{"formula": "ScIrGa2", "sg": "Cmcm", "case": "pressurized to 6 GPa", "xc": "HISS", "lowest optical phonon frequency at Γ (imaginary shown as negative) [cm-1]": 66.21}
{"formula": "AlB3PAs3", "sg": "Pm", "xc": "GFN1-xTB (tight binding)", "lowest optical phonon frequency at Γ (imaginary shown as negative) [cm-1]": -77.66}
{"formula": "ZrRuAl", "sg": "Cmcm", "xc": "DFT-PBEsol", "lowest optical phonon frequency at Γ (imaginary shown as negative) [cm-1]": 138.4, "electron-phonon mass enhancement parameter λ": 0.567, "electron MFP at 300 K [nm]": 5.050}
{"formula": "ordered Mg0.25Hg0.5Zn0.25S", "sg": "I-42m", "xc": "PET-OMAD-S (machine-learned potential)", "lowest optical phonon frequency at Γ (imaginary shown as negative) [cm-1]": 33.33}
{"formula": "Al4LaY", "sg": "F-43m", "xc": "DFT-PBEsol", "lowest optical phonon frequency at Γ (imaginary shown as negative) [cm-1]": 131.8}
{"formula": "Ti4NbCu3", "sg": "P4/mmm", "xc": "DFT (r2SCAN)", "remark": "doubtful", "lowest optical phonon frequency at Γ (imaginary shown as negative) [cm-1]": 81.59}
{"formula": "purple plague (AuAl2)", "case": "-1% (111) biaxial strain", "xc": "DFT-PBEsol", "lowest optical phonon frequency at Γ (imaginary shown as negative) [cm-1]": 232.4}
{"formula": "V3Te2", "sg": "I4/mmm", "xc": "HSE06+D3(BJ)", "lowest optical phonon frequency at Γ (imaginary shown as negative) [cm-1]": 41.29}
{"formula": "SrOF", "sg": "C2/m", "xc": "DFT-PBEsol", "lowest optical phonon frequency at Γ (imaginary shown as negative) [cm-1]": 92.61, "average electronic part of the relative permittivity": 2.679, "static refractive index n(0) averaged over directions": 1.637}
{"formula": "Au3SiF7", "sg": "Cm", "xc": "DFT-PBEsol", "lowest optical phonon frequency at Γ (imaginary shown as negative) [cm-1]": -28.04}
{"formula": "Gd3ScO", "sg": "Pm-3m", "xc": "MACE-MPA-0 (machine-learned potential)", "remark": "not the ground state", "lowest optical phonon frequency at Γ (imaginary shown as negative) [cm-1]": 85.03}
{"formula": "beta-MoB", "case": "-1.6% (001) biaxial strain", "xc": "DFT-PBEsol", "lowest optical phonon frequency at Γ (imaginary shown as negative) [cm-1]": 225.3}
{"formula": "double perovskite Ba2CdWO6", "sg": "Fm-3m", "xc": "BEEF-vdW", "lowest optical phonon frequency at Γ (imaginary shown as negative) [cm-1]": -93.65}
{"formula": "ordered ZnS0.8Te0.2", "sg": "R3m", "case": "pressurized to 1.5 GPa", "xc": "Stillinger-Weber (force field)", "lowest optical phonon frequency at Γ (imaginary shown as negative) [cm-1]": 48.68}
{"formula": "Hf2TiC2", "sg": "R-3m", "xc": "DFT-PBEsol", "lowest optical phonon frequency at Γ (imaginary shown as negative) [cm-1]": 94.23, "phonon-induced electrical resistivity parallel to the basal plane at 300 K [μΩ cm]": 15.38, "c-axis electron-phonon resistivity at 300 K [μΩ cm]": 27.91, "electron-phonon mass enhancement parameter λ": 0.191, "electron MFP at 300 K [nm]": 10.71}
{"formula": "Si9C", "sg": "R3m", "xc": "SevenNet-l3i5 (machine-learned potential)", "lowest optical phonon frequency at Γ (imaginary shown as negative) [cm-1]": 84.11}
{"formula": "MgCrF6", "sg": "R-3", "xc": "hybrid DFT (HSE06)", "lowest optical phonon frequency at Γ (imaginary shown as negative) [cm-1]": 73.93}
{"formula": "ZnIn2Se4", "sg": "P-42m", "case": "-2% (001) biaxial strain", "xc": "PET-OMat-S (machine-learned potential)", "lowest optical phonon frequency at Γ (imaginary shown as negative) [cm-1]": 53.50}
{"formula": "Y5SbAs4", "sg": "Immm", "xc": "DFT-PBEsol", "lowest optical phonon frequency at Γ (imaginary shown as negative) [cm-1]": 66.10}
{"formula": "RbLi2SbBr6", "sg": "R-3", "case": "-0.8% biaxial strain in the (0001) plane", "xc": "PET-MAD-S 1.6 (machine-learned potential)", "lowest optical phonon frequency at Γ (imaginary shown as negative) [cm-1]": 38.28}
{"formula": "Ca3SiO", "sg": "Imma", "case": "-1.2% [010] uniaxial strain", "xc": "DFT-PBEsol", "lowest optical phonon frequency at Γ (imaginary shown as negative) [cm-1]": 13.87}
{"formula": "MnAl5", "sg": "P-62m", "xc": "PET-OMat-S (machine-learned potential)", "lowest optical phonon frequency at Γ (imaginary shown as negative) [cm-1]": 115.0}
{"formula": "Ca2AuPd", "sg": "Fm-3m", "xc": "DFT (r2SCAN)", "lowest optical phonon frequency at Γ (imaginary shown as negative) [cm-1]": 54.65}
{"formula": "CsKSbH", "sg": "P3m1", "xc": "hybrid DFT (HSE06)", "lowest optical phonon frequency at Γ (imaginary shown as negative) [cm-1]": 25.35}
{"formula": "ordered Sc3Si0.5Ge0.5C", "sg": "Fm-3m", "case": "-0.8% (001) biaxial strain", "xc": "SevenNet-0 (machine-learned potential)", "lowest optical phonon frequency at Γ (imaginary shown as negative) [cm-1]": -92.75}
{"formula": "NaAlAsH", "sg": "P63mc", "case": "+1% uniaxial strain along [11-20]", "xc": "DFT-PBEsol", "lowest optical phonon frequency at Γ (imaginary shown as negative) [cm-1]": 57.83, "average electronic part of the relative permittivity": 6.700, "static refractive index n(0) averaged over directions": 2.588}
{"formula": "ZnPbSn2P3Sb", "sg": "P1", "case": "-0.5% (100) biaxial strain", "xc": "PET-OMAD-S (machine-learned potential)", "lowest optical phonon frequency at Γ (imaginary shown as negative) [cm-1]": 50.06}
{"formula": "BaPbO3", "sg": "R3m", "xc": "SevenNet-0 (machine-learned potential)", "lowest optical phonon frequency at Γ (imaginary shown as negative) [cm-1]": 52.41}
{"formula": "RbNa2H3", "sg": "Immm", "xc": "MACE-MPA-0 (machine-learned potential)", "lowest optical phonon frequency at Γ (imaginary shown as negative) [cm-1]": 73.31}
{"formula": "AlLa2Y", "sg": "I-4m2", "xc": "PET-MAD-S 1.6 (machine-learned potential)", "lowest optical phonon frequency at Γ (imaginary shown as negative) [cm-1]": 21.45}
{"formula": "InGa4NAs4", "sg": "R3m", "xc": "DFT (r2SCAN)", "lowest optical phonon frequency at Γ (imaginary shown as negative) [cm-1]": 41.87}
{"formula": "CaYIr4", "sg": "F-43m", "case": "+1% (001) biaxial strain", "xc": "HISS", "lowest optical phonon frequency at Γ (imaginary shown as negative) [cm-1]": -44.93}